{"formula": "Ti₇Nb₃Si₆", "sg": "P-62m", "case": "point defect Hf_Ti (15-fold site), sublattice concentration 1/14", "xc": "GGA-PBEsol", "substitution energy E_sub [eV]": -0.17}